First-principles data

According to r²SCAN, O impurity at the bcc-Mo Σ13(431)[-111] STGB (most stable interstitial site, one solute atom per 1.01 nm²) (remark: this method missed its lab check) has an energy change on moving the solute from an interstitial site in bulk Mo to the segregation site of -2.27 eV.